DFT results

Ni7Gd2 (space group R-3m) by DFT-r2SCAN → volume-normalised absorption cross-section of a small spherical particle in water over 400–700 nm 15 μm²/μm³, volume-normalised absorption cross-section of a small spherical particle in water over 700–1350 nm 4.1 μm²/μm³
AuAg7 (space group Fm-3m) by DFT-r2SCAN → volume-normalised absorption cross-section of a small spherical particle in water over 400–700 nm 51 μm²/μm³, volume-normalised absorption cross-section of a small spherical particle in water over 700–1350 nm 0.45 μm²/μm³
Ni2MgSi (space group Pnma) by DFT-r2SCAN → volume-normalised absorption cross-section of a small spherical particle in water over 400–700 nm 20 μm²/μm³, volume-normalised absorption cross-section of a small spherical particle in water over 700–1350 nm 5.7 μm²/μm³
Y4PdPt3 (space group Pm) by DFT-r2SCAN → volume-normalised absorption cross-section of a small spherical particle in water over 400–700 nm 17 μm²/μm³, volume-normalised absorption cross-section of a small spherical particle in water over 700–1350 nm 7.0 μm²/μm³
Ba2Hg3Sn (space group Cm) by DFT-r2SCAN → volume-normalised absorption cross-section of a small spherical particle in water over 400–700 nm 18 μm²/μm³, volume-normalised absorption cross-section of a small spherical particle in water over 700–1350 nm 4.3 μm²/μm³
ZnPt3Sr2Ge4 (space group P-4m2) by DFT-r2SCAN → volume-normalised absorption cross-section of a small spherical particle in water over 400–700 nm 26 μm²/μm³, volume-normalised absorption cross-section of a small spherical particle in water over 700–1350 nm 6.4 μm²/μm³
V2GaN (space group R-3m) by DFT-r2SCAN → volume-normalised absorption cross-section of a small spherical particle in water over 400–700 nm 15 μm²/μm³, volume-normalised absorption cross-section of a small spherical particle in water over 700–1350 nm 4.1 μm²/μm³
La2InGa2 (space group Cmmm) by DFT-r2SCAN → volume-normalised absorption cross-section of a small spherical particle in water over 400–700 nm 16 μm²/μm³, volume-normalised absorption cross-section of a small spherical particle in water over 700–1350 nm 4.6 μm²/μm³
AlIn2Y2 (space group C2/m) by DFT-r2SCAN → volume-normalised absorption cross-section of a small spherical particle in water over 400–700 nm 15 μm²/μm³, volume-normalised absorption cross-section of a small spherical particle in water over 700–1350 nm 6.6 μm²/μm³
Ni5CaAs3 (space group Cmcm) by DFT-r2SCAN → volume-normalised absorption cross-section of a small spherical particle in water over 400–700 nm 24 μm²/μm³, volume-normalised absorption cross-section of a small spherical particle in water over 700–1350 nm 5.7 μm²/μm³
Rh2Mg2P (space group P4/mbm) by DFT-r2SCAN → volume-normalised absorption cross-section of a small spherical particle in water over 400–700 nm 17 μm²/μm³, volume-normalised absorption cross-section of a small spherical particle in water over 700–1350 nm 8.1 μm²/μm³
AlCu2La8 (space group C2/m) by DFT-r2SCAN → volume-normalised absorption cross-section of a small spherical particle in water over 400–700 nm 17 μm²/μm³, volume-normalised absorption cross-section of a small spherical particle in water over 700–1350 nm 3.7 μm²/μm³
Sn2Cu2La (space group I4/mmm) by DFT-r2SCAN → volume-normalised absorption cross-section of a small spherical particle in water over 400–700 nm 15 μm²/μm³, volume-normalised absorption cross-section of a small spherical particle in water over 700–1350 nm 6.6 μm²/μm³
V4Ru5Pd (space group P4/mmm) by DFT-r2SCAN → volume-normalised absorption cross-section of a small spherical particle in water over 400–700 nm 6.8 μm²/μm³, volume-normalised absorption cross-section of a small spherical particle in water over 700–1350 nm 2.8 μm²/μm³
CaAu2Zn2In (space group P-3m1) by DFT-r2SCAN → volume-normalised absorption cross-section of a small spherical particle in water over 400–700 nm 16 μm²/μm³, volume-normalised absorption cross-section of a small spherical particle in water over 700–1350 nm 4.3 μm²/μm³
Ag3Mg2Ca (space group P4/mmm) by DFT-r2SCAN → volume-normalised absorption cross-section of a small spherical particle in water over 400–700 nm 21 μm²/μm³, volume-normalised absorption cross-section of a small spherical particle in water over 700–1350 nm 2.5 μm²/μm³
Zn9AgIr2 (space group P4/mmm) by DFT-r2SCAN → volume-normalised absorption cross-section of a small spherical particle in water over 400–700 nm 21 μm²/μm³, volume-normalised absorption cross-section of a small spherical particle in water over 700–1350 nm 2.9 μm²/μm³
CuTi2Zr (space group P4/mmm) by DFT-r2SCAN → volume-normalised absorption cross-section of a small spherical particle in water over 400–700 nm 16 μm²/μm³, volume-normalised absorption cross-section of a small spherical particle in water over 700–1350 nm 4.3 μm²/μm³
CaPdSb (space group Pnma) by DFT-r2SCAN → volume-normalised absorption cross-section of a small spherical particle in water over 400–700 nm 13 μm²/μm³, volume-normalised absorption cross-section of a small spherical particle in water over 700–1350 nm 15 μm²/μm³
YFe2B2 (space group I4/mmm) by DFT-r2SCAN → volume-normalised absorption cross-section of a small spherical particle in water over 400–700 nm 14 μm²/μm³, volume-normalised absorption cross-section of a small spherical particle in water over 700–1350 nm 5.8 μm²/μm³
Tm2Pd2In (space group P4/mbm) by DFT-r2SCAN → volume-normalised absorption cross-section of a small spherical particle in water over 400–700 nm 21 μm²/μm³, volume-normalised absorption cross-section of a small spherical particle in water over 700–1350 nm 5.6 μm²/μm³
Zn2LaGe2 (space group I4/mmm) by DFT-r2SCAN → volume-normalised absorption cross-section of a small spherical particle in water over 400–700 nm 12 μm²/μm³, volume-normalised absorption cross-section of a small spherical particle in water over 700–1350 nm 4.5 μm²/μm³
Al5Ir6Hf (space group Immm) by DFT-r2SCAN → volume-normalised absorption cross-section of a small spherical particle in water over 400–700 nm 15 μm²/μm³, volume-normalised absorption cross-section of a small spherical particle in water over 700–1350 nm 4.6 μm²/μm³
CuIr8 (space group I4/mmm) by DFT-r2SCAN → volume-normalised absorption cross-section of a small spherical particle in water over 400–700 nm 7.4 μm²/μm³, volume-normalised absorption cross-section of a small spherical particle in water over 700–1350 nm 1.9 μm²/μm³
Zn3SrSb3 (space group R-3) by r²SCAN+rVV10 → volume-normalised absorption cross-section of a small spherical particle in water over 400–700 nm 7.0 μm²/μm³, volume-normalised absorption cross-section of a small spherical particle in water over 700–1350 nm 9.3 μm²/μm³
lambda-Fe2W by DFT-r2SCAN → volume-normalised absorption cross-section of a small spherical particle in water over 400–700 nm 9.8 μm²/μm³, volume-normalised absorption cross-section of a small spherical particle in water over 700–1350 nm 3.6 μm²/μm³
RuScP (space group Pnma) by DFT-r2SCAN → volume-normalised absorption cross-section of a small spherical particle in water over 400–700 nm 12 μm²/μm³, volume-normalised absorption cross-section of a small spherical particle in water over 700–1350 nm 4.3 μm²/μm³
PdCuSe (space group C2/m) by DFT-r2SCAN → volume-normalised absorption cross-section of a small spherical particle in water over 400–700 nm 18 μm²/μm³, volume-normalised absorption cross-section of a small spherical particle in water over 700–1350 nm 8.5 μm²/μm³
Zn4Mg3Ba2 (space group Cmce) by DFT-r2SCAN → volume-normalised absorption cross-section of a small spherical particle in water over 400–700 nm 22 μm²/μm³, volume-normalised absorption cross-section of a small spherical particle in water over 700–1350 nm 4.0 μm²/μm³
PdRhSb4 (space group P21/c) by DFT-r2SCAN → volume-normalised absorption cross-section of a small spherical particle in water over 400–700 nm 11 μm²/μm³, volume-normalised absorption cross-section of a small spherical particle in water over 700–1350 nm 3.5 μm²/μm³
La4SiAs2Se (space group P2/m) by r²SCAN+rVV10 → volume-normalised absorption cross-section of a small spherical particle in water over 400–700 nm 13 μm²/μm³, volume-normalised absorption cross-section of a small spherical particle in water over 700–1350 nm 7.6 μm²/μm³
Hf3Zr4 (space group P63/m) by DFT-r2SCAN → volume-normalised absorption cross-section of a small spherical particle in water over 400–700 nm 11 μm²/μm³, volume-normalised absorption cross-section of a small spherical particle in water over 700–1350 nm 4.0 μm²/μm³